PN2F5 in P1
functional: rVV10
calculated E_gap: 7.41 eV

orthorhombic WSnO₄
functional: TASK
calculated E_gap: 2.14 eV
experimental value: band gap = 1.7 eV (α (orthorhombic), indirect, approximate)

Cu₂HgGeSe₃Te in Cm
functional: HSE
remark: doubtful
calculated E_gap: 0.47 eV

HfIn₂Zn in I4̄m2
functional: OFR2
calculated E_gap: 0.00 eV

Li2CdSnSeSTe2 in Cm
functional: HSE
calculated E_gap: 1.44 eV

TiSiCSn in R3m
functional: MS2
calculated E_gap: 0.00 eV

In₂Al₄N₃As₃ in P3m1
functional: r²SCAN+SOC
calculated E_gap: 0.00 eV

hydrogen (H) in I4/mmm
functional: HISS
calculated E_gap: 11.27 eV
experimental value: H2 (solid, P63/mmc): optical gap = 11.1 eV (solid hydrogen, absorption edge, approximate)

LaCuRhGe₂ in I4̄m2
functional: r²SCAN
calculated E_gap: 0.00 eV

Pt₃In in Cmmm
functional: WC
calculated E_gap: 0.00 eV
experimental value: Pt3In (Cu3Au type, Pm-3m): band gap = 0 eV (a metal, no gap)

Ba₂Zn in Amm2
functional: LDA
calculated E_gap: 0.00 eV

Sr₂CdI₆ in C2/m
functional: r²SCAN+rVV10
calculated E_gap: 2.76 eV